amorphous SiO2 with 4.1 OH per nm², reaction O-[C8H11O2Si]* + Hf(NMe2)4 → O-Hf(NMe2)3* + [C8H11O2Si]NMe2 (Hf(NMe2)4 = tetrakis(dimethylamido)hafnium) at a full inhibitor layer of trimethoxy(phenyl)silane (bound by SiPh(OMe)3 + H* → SiC8H11O2* + CH4O; 2.1 per nm²), less one molecule per cell,, 1.45 nm² cell by r2SCAN+rVV10 (remark: not checked against measurements; from a constrained structure, not a true saddle; one patch of a glass that a learned potential made; the reference layer relaxed to a lower form; the slab has a lower form) -> transition-state energy (relative to the separated reactants) 0.04 eV, activation barrier (from the adsorbed state) 1.05 eV
amorphous Si3N4 with 4.3 NH2 and 4.3 NH per nm², reaction Ru(tmm)(CO)3 → Ru(tmm)(CO)2* + CO (Ru(tmm)(CO)3 = tricarbonyl(trimethylenemethane)ruthenium) at a full inhibitor layer of hexafluoroacetylacetone (enol) (bound by Hhfac + NH2* → C5HO2F6* + NH3; 1.7 per nm²), 1.16 nm² cell by r2SCAN+rVV10 (remark: not checked against measurements; an unconfirmed saddle; its edge-sharing tetrahedra may be unusually reactive; one patch of a glass that a learned potential made; the slab has a lower form) -> transition-state energy (relative to the separated reactants) 1.94 eV, activation barrier (from the adsorbed state) 2.50 eV, shift of the transition-state energy by the inhibitor (inhibited less uninhibited surface, each at its best site) 1.03 eV